Formula & Symmetry & Theory & HSE06 starting-point band gap for G0W0 [eV] \\
\hline
monoclinic CaV3O5 & No. 11 & DFT (HSE06) & 1.38 \\
monoclinic AgCr3O8 & No. 12 & DFT (HSE06) & 2.41 \\